Simulation summary

compound, case, method, remark, "log10 of the rate constant in cm³ molecule⁻¹ s⁻¹ (100 °C, high-pressure limit)", "log10 of the rate constant in cm³ molecule⁻¹ s⁻¹ (200 °C, high-pressure limit)", "log10 of the rate constant in cm³ molecule⁻¹ s⁻¹ (300 °C, high-pressure limit)", "log10 of the rate constant in cm³ molecule⁻¹ s⁻¹ (400 °C, high-pressure limit)"
gas-phase reaction Hf(N(CH3)2)3Cp + Si(NH2)4 → Hf(N(CH3)2)3(NH2) + Si(NH2)3(cyclo[CHCHCHCHCH]), second reactant: a molecular model of an amino group; surface modeled: silicon nitride, transition-state theory with Eckart tunneling on PBE0-D3(BJ)//ωB97X-D3(BJ), "not checked against measurements; another of the model's groups binds in the highest saddle, which may lie too low", -28.0, -25.8, -24.3, -23.3
the gas-phase oxidative addition RhCl(CO)2 + HBr → RhHBrCl(CO)2, -, transition-state theory with Eckart tunneling on PW6B95-D3(BJ)//ωB97X-D3(BJ), "the same calculation in ωB97M-V missed its lab check on rates; overstated, as the saddle lies below the reactants; may be far slower at low pressure", -9.8, -10.3, -10.7, -11.1
gas-phase proton-transfer reaction Ti(CH₃)Cl₃ + H₂O₂ → Ti(OOH)Cl₃ + CH₄, -, transition-state theory with Eckart tunneling on CCSD(T)//ωB97X-D3(BJ), "the same calculation in ωB97M-V missed its lab check on rates; its basis overbinds saddles with such heavy atoms, so the barrier is probably too low", -18.9, -18.1, -17.6, -17.2
gas-phase reaction between Co(acac)2 and SiH₂Cl₂ that forms Co(acac)Cl and SiH₂ClOC(CH₃)(CHC(CH₃)(O)), acac: acetylacetonate, transition-state theory with Eckart tunneling on PBE0-D3(BJ)//ωB97X-D3(BJ), not checked against measurements, -19.7, -18.8, -18.2, -17.8